crystal	symmetry	system	theory	remark	binding energy (positive if they attract) (Al_Hf(-1) + Si_Hf(-2) → Al_Hf–Si_Hf(-3)) [eV]
monoclinic HfO2	P21/c	Al on Hf's site next to Si on Hf's site	r2SCAN	some electrons of Al_Hf–Si_Hf(-3) may be the host's own; some electrons of Si_Hf(-2) may be the host's own	0.05